Formula, Symmetry, Theory, Enthalpy of formation [eV atom⁻¹]
ThNi2, "P6/mmm, #191", r²SCAN, -0.37